{"compound": "amorphous InGaZnO4 (cooled at 270 K/ps)", "system": "In atom (with a share of the trapped electrons; neighbours O at 2.05, 2.19, 2.25 and 2.27 Å; nearest metal Zn at 2.93 Å; 1.76 Å from the defect) at an O vacancy (charge 0; the missing O was bonded to 2 In and 1 Zn; nearest metals Zn at 1.7 Å, In at 1.8 Å, In at 2.3 Å, Ga at 3.2 Å and Ga at 3.2 Å)", "method": "HSE06 ΔSCF on r²SCAN geometries", "remark": "not checked against measurements; a learned potential made the glass", "ΔBE(In 3d) relative to the In mean in the defect-free film [eV]": -0.88}